Simulation summary

LaGd3 in P63/mmc; r2SCAN; average energy of a set of vacancies: 1.86 eV
spinel Ni₃O₄; r2SCAN; highest magnetic moment on any atom: 1.70 μ_B; μ_0M_s: 0.00 T; magnitude of the spin polarisation P at the Fermi energy: 100 %; energy gain of the FM state over the most stable alternative spin configuration: -279 meV per magnetic atom
Ca13Au7 in R-3, (11-20) surface; the study of adsorption in HSE06 (starting from r2SCAN's structures); HSE06 adsorption energy of H: -0.502 eV
rhombohedral Hf₃La₄O₁₂ in R3̄; r2SCAN; rigidity modulus: 81 GPa; E-modulus: 206 GPa